r2SCAN gives a Zn atom (bonded to 4 O; 3.17 Å from the defect) at an O vacancy (charge +2; the missing O was bonded to 1 Ga and 3 Zn; nearest metals Ga at 2.1 Å, Zn at 2.3 Å, Zn at 2.4 Å, Zn at 2.5 Å and Zn at 3.2 Å) in amorphous gallium zinc oxide with an atomic Ga:Zn ratio of 1:2 (remark: not checked against measurements; a learned potential made the glass; without the cell's charged background, about 0.2 eV higher per unit of positive charge; with the core hole its sign may differ) an initial-state Zn 1s core-level binding energy shift relative to the Zn average in the defect-free film of 0.15 eV and an initial-state chemical shift of the Zn 1s XPS binding energy from the same atom's defect-free value of 0.27 eV.